DFT results

BaIrRhP2 (space group I-4m2), (100) surface, 7.8 Å film / hybrid DFT (HSE06) / calculated energy gap: 0.00 eV
MgSiPAs (space group Cc, no. 9), (010) facet, d_slab = 12.4 Å / SCAN / calculated energy gap: 1.24 eV
NbTa10, (001)-oriented slab, ~7 Å thick ({510} of the parent cubic lattice) / WC / calculated energy gap: 0.00 eV
AlAgCo2 (space group P-6m2, no. 187), (11-20) facet, d_slab = 4.0 Å / HISS / calculated energy gap: 0.00 eV
Zn2CuRu (space group Fm-3m, no. 225), (110) facet, d_slab = 6.2 Å / N12 / calculated energy gap: 0.00 eV
PtSrSb (space group P-6m2, no. 187), (11-20) facet, d_slab = 4.5 Å / DFT-LDA / calculated energy gap: 0.00 eV
MgY2S3 (space group I4/mmm) / HSE03 / calculated energy gap: 0.00 eV
Fe4ZrHf3 (space group P4/mmm, no. 123), (110) facet, d_slab = 11.0 Å / DFT (PBEsol) / calculated energy gap: 0.00 eV
In4Ta3NbO16 (space group C2) / mBJ / calculated energy gap: 3.91 eV
SnNi2Y2, (010)-oriented slab, approx. thickness 11 Å, Pd instead of the outermost Ni / HISS / calculated energy gap: 0.00 eV
RhZrMg (space group P4/nmm, no. 129), (100) facet, d_slab = 13.0 Å / hybrid DFT (HSE06) / calculated energy gap: 0.00 eV
CoYSb2 (space group P4/nmm, no. 129), (101) facet, d_slab = 7.8 Å / HSEsol / calculated energy gap: 0.00 eV
AlAgNaBS4 (space group C2, no. 5) / DSH / calculated energy gap: 4.12 eV
YbBr2 (space group Pbcn, no. 60), (110) facet, d_slab = 10.1 Å / DFT (r2SCAN) / calculated energy gap: 1.01 eV
double perovskite IrLa2MgO6, (010) facet, d_slab = 8.4 Å / DFT (r2SCAN) / calculated energy gap: 0.23 eV
AcKSeTe (space group R3m, no. 160), (11-20) facet, d_slab = 4.6 Å / SG4 / calculated energy gap: 2.52 eV
ScYN2 (space group R-3m, no. 166) / DFT-LDA / calculated energy gap: 0.00 eV
Ni3Pt (space group C2/m, no. 12), (010) facet, d_slab = 3.9 Å / PBEsol+DMFT / calculated energy gap: 0.00 eV
PtGaSi (space group P4/nmm), (101) surface, 10.1 Å film / HISS / calculated energy gap: 0.00 eV
Ge2Sb4STe7 (space group Pm, no. 6), isolated sheet, layer number N = 1 / hybrid DFT (HSE06) / calculated energy gap: 0.85 eV
Ga3N2P (space group P3m1) / hybrid DFT (HSE06) / calculated energy gap: 0.00 eV
Cr4Mo3 (space group I4/mmm, no. 139) / hybrid DFT (HSE06) / calculated energy gap: 0.00 eV
Ga2Ca3Ge4 (space group C2/m, no. 12), (010) facet, d_slab = 4.1 Å / hybrid DFT (HSE06) / calculated energy gap: 0.32 eV
Ga2SeS (space group R3m) / HSE06@PBE / calculated energy gap: 2.07 eV
GaIn6As2PSb4 (space group Cm, no. 8) / DFT (PBEsol) / calculated energy gap: 0.00 eV
InSc2N3 (space group Cmcm, no. 63), (001) facet, d_slab = 9.1 Å / TASK / calculated energy gap: 2.39 eV
RhMgRbCl6 (space group P312, no. 149), (11-20) facet, d_slab = 6.2 Å / HISS / calculated energy gap: 3.40 eV
Co5V2Ta (space group I4/mmm, no. 139), (100) facet, d_slab = 9.0 Å / hybrid DFT (HSE06) / calculated energy gap: 0.00 eV
fluorite-type Al2Au / DFT (PBEsol) / calculated energy gap: 0.00 eV [lab value: band gap 0 eV (a metal, no gap)]
CsH2N (space group P2_1/m, no. 11) / hybrid DFT (HSE06) / calculated energy gap: 3.21 eV
GaPdBa, (110)-oriented slab, thickness ≈ 10 Å, indices referred to the ordered cell, Ca substituted for the outermost Ba / WC / calculated energy gap: 0.00 eV
Sn4RhLa2 (space group Amm2, no. 38), (110) facet, d_slab = 8.1 Å / optB88-vdW / calculated energy gap: 0.00 eV